Simulation summary

With DFT-r2SCAN, we obtain for Ta4W4Mo3 [C2/m] a min. internuclear distance of 2.727 Å. Calculations on PtPdGe (10-10) [P6_3mc] (slab thickness = 10.6 Å) with DFT-PBEsol yield an E_surf of 1.87 J m-2. Calculations on a neutral manganese vacancy in CuAu5Mn [P4/mmm] (28-atom simulation cell, with respect to the elemental phases) with DFT-HSE06 (remark: doubtful: it includes the strain energy of another functional's geometry) yield a formation energy E_f of 1.19 eV. With DFT-PBEsol, we obtain for Zn4Cu4Hf (110) [I4/mmm] (slab thickness = 11.9 Å) an E_surf of 1.35 J m-2. Calculations on neutral antisite magnesium on the germanium sublattice in MgGeP2O8 [C2/m] (48-atom supercell) with DFT-PBEsol yield a total spin moment per cell of 2 μB and a largest local spin magnetic moment μ_spin of 0.237 μB. Calculations on an indium atom occupying a cadmium lattice site (site 4 of 4) in ZnCd4S4Se [Imm2] (substituted fraction x = 1/12) with DFT-HSE06 (remark: doubtful: it includes the strain energy of another functional's geometry) yield an energy of substitution of 1.22 eV. With MS1, we obtain for InGeGaTe3 [P3m1] a computed Eg of 0.00 eV. With DFT-r2SCAN, we obtain for a sulfur atom occupying an oxygen lattice site (site 1 of 3) in V2Mg3O8 [Cmce] (substituted fraction x = 1/16) an a of 6.108 Å, a unit cell dimension b of 11.68 Å, a c of 8.556 Å, an average nearest-neighbor distance at the doped site of 2.132 Å and a ΔV_atom/V_atom of 6.712 %. Calculations on a chlorine atom occupying a sulfur lattice site (site 6 of 8) in ReMoS4 [Pm] (substituted fraction x = 1/16) with HSE06+D3(BJ) yield a computed widest gap in the density of states around EF of 0.269 eV and a computed gap between the highest occupied and lowest unoccupied levels of 0.000 eV. With DFT-PBEsol, we obtain for Ti2CoS4 (100) [C2/m] (slab thickness = 16.4 Å) a DOS within ~0.2 eV of EF of 0.714 states/eV per atom, a spin polarization near the Fermi level of 19.93 % and a largest local spin magnetic moment μ_spin of 0.367 μB. Calculations on the (001) surface of Pb2STe [C2/m] (21.5 Å film) with DFT-PBEsol yield an electron affinity of 3.68 eV. With DFT-PBEsol, we obtain for a neutral arsenic vacancy (site 5 of 5) in Ga6As5Sb [P3m1] (36-atom supercell) an average outward relaxation of the first-neighbor shell around the defect of -0.380 Å and a greatest distance moved by any host atom of 0.412 Å. With BEEF-vdW, we obtain for Zr2N2BrI [Pmm2] a computed Eg of 1.44 eV. Calculations on a carbon atom occupying a nitrogen lattice site in InTi4GeN2 [P-6m2] (substituted fraction x = 1/8) with r2SCAN+rVV10 yield an energy of substitution of 1.50 eV. Calculations on NiMo2W3 (010) [Amm2] (slab thickness = 9.7 Å) with DFT-PBEsol yield a DOS within ~0.2 eV of EF of 0.924 states/eV per atom. Calculations on Au substituting for Fe (site 2 of 2) in FeSi2 [Cmce] (1 in 8) with DFT (LDA) (remark: doubtful: it includes the strain energy of another functional's geometry) yield an energy of substitution of 3.44 eV.